Calculated properties

Task: estimate the r2SCAN+rVV10 on rescaled rev-vdW-DF2 geometries result for subsurface interstitial F under the Si-terminated C49-TiSi2(021) surface (axes a < c < b, the most weakly bound atom of an adsorbed layer of 4.9 F atoms/nm² (4 per cell), with the others left on the surface, most stable site 2.37 to 4.73 Å deep) (remark: the same calculation in rev-vdW-DF2 missed its lab check on pure metals; the real surface would probably be partly covered by its own adatoms).
Answer: energy relative to F on the surface 4.19 eV

Task: estimate the r2SCAN-D4/SMD//B3LYP-D4 result for Si-Si bond oxidation by peracetic acid in water (Si cluster model Si(OH)3-SiH2F) (stepwise oxidative pathway, 1 M etchant, 3 added explicit waters) (remark: this method missed its lab check; the change with temperature is unreliable; a lower path may exist).
Answer: log10 of the Eyring rate per bond in s⁻¹ (80 °C, 1 mol/L of etchant) 7.3

Task: estimate the rev-vdW-DF2//r2SCAN+rVV10 result for the removal of one surface atom as HfF4(g) on fluorinated HfO2(-111) (monoclinic, rearranged, with F) + 4.6 adsorbed HF per nm² (1.31 nm² slab cell) (remark: not checked against measurements; a rebuilt layer, which a real surface needn't reach; an upper bound).
Answer: removal energy (at the easiest site found, with any ligands taken from the surface) 1.62 eV

Q: What does a collision-limit estimate on ωB97M-V//PBE0-D3(BJ) give for the gas-phase reaction AlMeCl2(thf) → AlMeCl2 + THF (thf: tetrahydrofuran) (remark: not checked against measurements)?
A: The log10 of an upper bound on the high-pressure rate constant in s⁻¹ (200 °C) is 4.6, the log10 of an upper bound on the high-pressure rate constant in s⁻¹ (300 °C) is 7.1 and the log10 of an upper bound on the high-pressure rate constant in s⁻¹ (400 °C) is 8.9.

Q: What does DD-PBE0 on HSE06 geometries give for a defect pair of a calcium-for-gallium substitution and a gallium vacancy in beta-Ga2O3 (charge -1, spin 1/2, on the Ga site with 4 O at a mean 1.84 Å and the Ga site with 6 O at a mean 2.00 Å, about C1 symmetry, nucleus: Ga with 4 O at 1.80 to 1.97 Å, 2.71 Å from the atom with the most spin)?
A: The quadrupole coupling eQVzz/h of ⁶⁹Ga is 47.4 MHz and the net spin on the atom (in its Voronoi cell) is -0.003 electrons.

Q: What does HSE06 give for Al on Si's site with added H near the interface of nitrided SiO2 on 4H-SiC(11-20) (2.1 Å deep in the 4H-SiC, measured from interface 1) (remark: one site in one model; the passivant doesn't stay bonded at the defect; its depth differs with its charge)?
A: The net spin moment (charge state -1) is 1 μB and the largest Hirshfeld spin of one atom, on H (charge state -1) is 0.53 μB.

Task: estimate the HSE06 ΔSCF on r2SCAN geometries result for a Zn atom (neighbours O at 1.86, 1.93, 2.01 and 2.48 Å; nearest metal Zn at 2.79 Å) in indium zinc oxide (amorphous, 1 In per 3 Zn) (non-defective cell, melt-quench realization 7) (remark: not checked against measurements; a learned potential made the glass).
Answer: core-level Zn 2p binding-energy shift (relative to its element's mean in the defect-free film) 0.64 eV

Q: What does TASK on r2SCAN+rVV10 geometries give for WS2 (2H polytype, P63/mmc) containing 7.7×10²⁰ F atoms per cm³ on 2.08% of its S lattice sites (bulk layered, fixed cell of the undoped crystal (r2SCAN+rVV10), periodic neutral dopants, mirror-only m site, SOC excluded) (remark: not checked against measurements; another form is close in energy, and other methods may prefer it)?
A: The magnetic moment per dopant is 1 μB, the magnetic moment on F is 0.04 μB and the magnetic moment on F's neighbors is 0.81 μB.

Q: What does HSE06 give for a defect pair of a calcium-for-yttrium substitution and a hafnium-for-yttrium substitution in C-type Y2O3 (charge -1, spin 1/2, on the Y site with 6 O at a mean 2.28 Å and the Y site with 6 O at a mean 2.28 Å, about C1 symmetry, nucleus: Ca with 6 O at 2.35 to 2.46 Å, part of the defect, 5.4 Å from the atom with the most spin) (remark: the isotropic part lacks core polarization)?
A: The isotropic ⁴³Ca hyperfine coupling a is -0.46 MHz and the axial ⁴³Ca hyperfine coupling b (A∥ = a + 2b) is -0.02 MHz.

Q: What does HSE06 at r2SCAN's lattice give for a defect pair of a sulfur-for-arsenic substitution and a tin-for-gallium substitution in GaAs (charge 0, C3v symmetry, local vibrational mode: the only one, 2-fold degenerate) (remark: the structure may be metastable in r2SCAN)?
A: The harmonic wavenumber (64-site cell, one k-point) is 321 cm-1.

Q: What does r2SCAN with a full core hole give for an O atom (neighbours Ga at 1.96 Å (which has 4 O), In at 2.09 Å (5 O), In at 2.17 Å (5 O), Zn at 2.25 Å (5 O); 1.8 Å from the defect) at an O vacancy (charge +2; the missing O was bonded to 2 In and 1 Ga; nearest metals In at 2.0 Å, Ga at 2.1 Å, Ga at 2.5 Å, In at 2.7 Å and Ga at 3.3 Å) in amorphous InGaZnO4 (cooled at 3 K/ps) (remark: such values missed their lab check; a learned potential made the glass)?
A: The shift of the onset of the O K-edge absorption (relative to the same atom without the defect) is 0.43 eV and the shift of the centroid of the O K-edge absorption (relative to the same atom without the defect) is -0.40 eV.

Q: What does r2SCAN+rVV10 give for the band of the bend of OH bonded to Si (mixed with the Si-O stretch of OH bonded to Si; motion of the slab's own bonds; the higher in wavenumber of 2 such; 2 modes per cell) at the reacting site after the step Y-O-H* + HfCl4 → Y-O-HfCl3* + HCl (earlier: YCp3 binds at O-H and loses Cp as CpH, then H2O replaces the grafted group's Cp with OH, releasing CpH (twice)) on (101) surface of α-cristobalite SiO2 with 4.9 Q³ silanols/nm² (1.6 nm² per periodic cell) (remark: one OH had gained or lost an atom beforehand, which the equation doesn't show; the product may have lower forms)?
A: The share of the named motion in the band is 52 %.